Bi₅SbSeTe₅ (P3m1) | HSE03 | computed gap between filled and empty levels: 0.124 eV
SnSi₉ (Cm), V_Si⁰ defect (site 7 of 9), supercell of 30 atoms | PBEsol (remark: doubtful: a label or description may not fit the structure that was computed) | computed gap between filled and empty levels: 0.000 eV
Ge3Si (P-4m2), neutral Si vacancy, 32-atom cell | AM05 | computed gap between filled and empty levels: 0.000 eV
ScZnAlO4 (R3m), Li substituting for Zn, under -3% of biaxial strain in the (0001) plane (on the ordered crystal's own axes), 1 in 4 | AM05 | computed gap between filled and empty levels: 0.000 eV
Sn₃PtSe₈ (P2/m), Nb_Sn defect (site 3 of 3), 1 out of 6 | LDA | computed gap between filled and empty levels: 0.000 eV
C (carbon) (Fmmm), N_C defect, 1 out of 48 | PBE+rVV10L | computed gap between filled and empty levels: 0.000 eV
CuGaSe2 (P-4m2), Zn substituting for Ga, 1 in 8 | PBE | computed gap between filled and empty levels: 0.000 eV
Al₂GaB₃N₃P₃ (P6̄2m) | PBE+D3(BJ) | computed gap between filled and empty levels: 0.176 eV
LiH (lithium hydride) (R3̄m), Mn_Li defect, biaxial ε∥ = -2.4% on (111), doping level 1/27 | HSE06 | computed gap between filled and empty levels: 2.329 eV
In₂GaSbAs₂ (P3m1), In_As⁰ defect (site 3 of 4), supercell of 48 atoms | PBE (remark: doubtful: the moment doesn't fit the electron count, so bands are partly filled on this k-mesh) | computed gap between filled and empty levels: 0.000 eV
Si₇Ge (Cm), V_Si⁰ defect (site 5 of 7), supercell of 32 atoms | PBEsol (remark: doubtful: the cell, or its vacuum, may be too small for this result) | computed gap between filled and empty levels: 0.073 eV
TiS₂ (titanium disulfide) (I4₁/amd), V_Ti⁰ defect, supercell of 24 atoms | LDA | computed gap between filled and empty levels: 0.000 eV
In₂AlN₃ (P3m1), Pb_Al defect (site 2 of 2), 1 out of 6 | PBE (remark: doubtful: the moment doesn't fit the electron count, so bands are partly filled on this k-mesh) | computed gap between filled and empty levels: 0.000 eV
Ga₂AsSb (Pmm2) | PW91 | computed gap between filled and empty levels: 0.000 eV
Ag₂GaVTe₄ (I4̄), Vac_V⁰ defect, supercell of 32 atoms | LDA | computed gap between filled and empty levels: 0.000 eV
Al₅As₄Sb (R3m), Si_Al defect (site 1 of 5), 1 out of 20 | LDA | computed gap between filled and empty levels: 0.000 eV
InSc₂AlN₄ (P4̄m2), V_N⁰ defect (next to 2 In and 2 Sc), supercell of 32 atoms | HSE06 | computed gap between filled and empty levels: 0.000 eV
SnGe₇ (Pmm2), Bi_Sn defect, 1 out of 4 | GFN1-xTB (tight binding) | computed gap between filled and empty levels: 0.000 eV
Ga₂AlAs₃ (P3m1), V_As⁰ defect (next to 1 Al and 3 Ga), supercell of 24 atoms | SCAN | computed gap between filled and empty levels: 0.000 eV
PbCdSeTe (R3m), P_Se defect, 1 out of 7 | PBEsol | computed gap between filled and empty levels: 0.000 eV
laitakarite (Bi4Se3) (R-3m), Sn substituting for Bi (next to 6 Se), 1 in 16 | PBE+D3(BJ) | computed gap between filled and empty levels: 0.000 eV
Hg3STe2 (P3m1), neutral Hg vacancy (next to 4 Te), 24-atom cell | MS2 | computed gap between filled and empty levels: 0.000 eV
GaBSb2 (P-4m2), neutral Sb interstitial, 32-atom cell | r²SCAN | computed gap between filled and empty levels: 0.000 eV
B20 cobalt monosilicide (P2₁3), Sb_Si defect, 1 out of 16 | vdW-DF-C09 | computed gap between filled and empty levels: 0.000 eV
FeCoF₄ (Cmmm) | PBE (remark: doubtful: the moment doesn't fit the electron count, so bands are partly filled on this k-mesh) | computed gap between filled and empty levels: 0.000 eV
Ge₃Si₁₂P (P1), small pair separation | PBEsol | computed gap between filled and empty levels: 0.000 eV
In₅AlN₆ (P3m1) | PBE | computed gap between filled and empty levels: 0.102 eV
rock-salt lead selenide (Fm3̄m), V_Se⁰ defect, supercell of 32 atoms | rev-vdW-DF2 | computed gap between filled and empty levels: 0.000 eV
Pb₂SSe (P4/mmm) | revPBE | computed gap between filled and empty levels: 0.192 eV
WMoSTe3 (P3m1), Sc substituting for Mo, 1 in 4 | r²SCAN | computed gap between filled and empty levels: 0.000 eV
NiO (nickel oxide) (R3̄m), Au_Ni defect, 1 out of 14 | PBEsol | computed gap between filled and empty levels: 0.000 eV
YPtBi (yttrium platinum bismuthide) (F4̄3m), Sb_Bi defect, 1 out of 8 | SCAN | computed gap between filled and empty levels: 0.000 eV